cubic antiperovskite Sr3SiO (Pm-3m) by MACE-MPA-0 (machine-learned potential) => isotropic shear modulus μ (Hill approximation) 35.58 GPa, isotropic Young's modulus in the Voigt–Reuss–Hill (VRH) scheme 84.51 GPa, single-crystal elastic constant C11 90.25 GPa, single-crystal elastic constant C12 22.48 GPa, single-crystal elastic constant C44 36.76 GPa, νH 0.188